{"compound": "Ir2Ni", "system": "(001) slab, ~12 Å thick ({110} of the parent cubic lattice), outermost Ir replaced by Pd", "method": "mBEEF", "work function Φ [eV]": 4.11}
{"compound": "Rb3NbSe3Te", "space_group": "R3m", "system": "neutral Nb-on-Te antisite, 32-atom cell", "method": "evGW@r²SCAN", "calculated maximum bandgap in the neighbourhood of the Fermi energy [eV]": 2.214, "calculated energy gap between occupied and unoccupied states [eV]": 2.214}
{"compound": "LaMnIn5", "space_group": "P4/mmm, #123", "system": "neutral La_Mn, 28-atom simulation cell", "method": "PBEsol+DMFT", "largest lasting magnetic moment of any d shell in the paramagnetic regime [μB]": 3.286, "largest instantaneous d-electron local moment [μB]": 3.477}
{"compound": "CoPdSb2", "space_group": "P-3m1, #164", "system": "neutral O_i, 36-site supercell, all Δμ = 0 relative to the elemental phases", "method": "HSE06", "remark": "doubtful: it includes the strain energy of another functional's geometry", "energy of formation [eV]": 1.00}
{"compound": "CoAl4", "space_group": "I4/mmm, #139", "system": "neutral C_i, 25-atom supercell, Co-rich conditions", "method": "PBEsol", "energy of formation [eV]": 1.02}
{"compound": "Al7P4As2Sb", "space_group": "R3m, #160", "system": "neutral V_P (site 3 of 4), 56-atom simulation cell", "method": "AM05", "calculated energy gap between occupied and unoccupied states [eV]": 0.000}
{"compound": "RbAg3Br6", "space_group": "P1, #1", "method": "PET-MAD-S 1.6 (machine-learned potential)", "incompressibility [GPa]": 18}
{"compound": "Ca2RuIr3Si4", "space_group": "P-4m2, #115", "system": "Fe_Ru, 1 out of 4", "method": "HISS", "electronic DOS in a window of about ±0.4 eV centered on the Fermi energy [states/eV per atom]": 0.304}